## LiPbNpBr₆ (P3̄1c)
r²SCAN+rVV10 shifted to the HSE06 gap results
photon energy at which the direct absorption coefficient reaches 1 μm⁻¹: 3.45 eV
theoretical absorption onset energy minus bandgap: 0.10 eV
photon energy at which the direct absorption coefficient reaches 10 μm⁻¹: 4.18 eV
589 nm absorption coefficient due to k-conserving transitions: 0.00 per μm
η_max of an ideal 0.5 μm thick solar cell (direct transitions only): 1.1 %

## LiLuSe₂ (R3̄m)
DFT-r2SCAN results
E_hull: 0.0 meV per atom
cohesive energy per atom: 4.65 eV atom⁻¹
volumetric mass density: 6.36 g/cm^3

## Sc₂Pd₉Zn (P4/mmm)
DFT-r2SCAN results
optical reflectivity R at 450 nm: 67 %
optical reflectivity R at 550 nm: 58 %
optical reflectivity R at 633 nm: 49 %
optical reflectivity R at 650 nm: 48 %

## ordered K₀.₅Li₀.₅CoCl₃ (C2/c)
r²SCAN+U+rVV10 results
n(K 3p) per atom summed over filled states: 6.0
potassium 3p band centre (filled states only, valence band top at zero): -11.66 eV
n(Co 3d) per atom summed over filled states: 7.2
cobalt 3d band centre (filled states only, valence band top at zero): -2.96 eV
n(Cl 3p) per atom summed over filled states: 5.7
chlorine 3p band centre (filled states only, valence band top at zero): -1.84 eV

## Ti₂CuIn (I4/mmm)
DFT-r2SCAN results
closest Cu–In contact distance: 2.67 Å
closest Ti–Cu contact distance: 2.73 Å
NN Ti–Ti separation: 2.88 Å

## Co5RhPt2 (I4mm)
DFT-r2SCAN results
magnitude of ms(Co) with SOC: 2.17 μB
magnitude of ms(Rh) with SOC: 0.95 μB
magnitude of ms(Pt) with SOC: 0.40 μB
total spin magnetic moment with spin-orbit coupling: 11.97 μB per formula unit

## Cr₃N₂ (C2/m)
DFT-r2SCAN results
volume dependence of the magnetic moment, ∂ln m/∂ln V: 2.57
incompressibility K: 140 GPa

## Rb₃NiH₅ (P4/mbm)
r²SCAN+SOC results
valence-band spin splitting: 0.00 meV
valence-band spin-splitting constant: 0.00 eV Å
spin splitting of the conduction band: 0.00 meV
conduction-band spin-splitting constant α: 0.00 eV Å

## HfTi₂Se₆ (P3̄1m)
r²SCAN+rVV10 results
average volume per atom: 23.1 Å³ per atom

## Ni₃Ir (Pmmn)
DFT-r2SCAN results
average volume per atom: 11.6 Å³ per atom

## Ca₂Pt₃GaSi₄ (P4̄m2)
DFT-r2SCAN results
remark: metallic, and in good metals electrons carry most of the heat
Pugh's ratio B/G: 3.34
longitudinal elastic wave velocity (vl): 4.66 km s⁻¹
shear wave velocity: 2.15 km s⁻¹
vm: 2.43 km s⁻¹
Debye temperature TD: 278 K
minimum lattice thermal conductivity: 0.74 W/m·K

## Zr₂ZnGa₃ (Fmmm)
DFT-r2SCAN results
resistivity × MFP, worst axis: 44.4 ×10⁻¹⁶ Ω m²

## Ag₂PbBiF₈ (P1̄)
DFT-r2SCAN results
average volume per atom: 15.4 Å³ per atom

## BaMg3Pt2 (C2/m)
DFT-r2SCAN results
remark: metallic, and in good metals electrons carry most of the heat
Pugh's ratio B/G: 2.41
longitudinal elastic wave velocity (vl): 3.54 km s⁻¹
shear wave velocity: 1.83 km s⁻¹
vm: 2.05 km s⁻¹
Debye temperature TD: 215 K
minimum lattice thermal conductivity: 0.50 W/m·K

## NiGa₂Al₆ (Immm)
DFT-r2SCAN results
CIE L*: 83
CIELAB a*: -4
b* (CIELAB color): -9
chroma (C*ab): 9

## BiCm3O3 (C2/m)
DFT-r2SCAN results
formation enthalpy: -2.80 eV atom⁻¹